Li₃F₂Cl (space group P-3m1, no. 164) by B3LYP → theoretical band gap 6.41 eV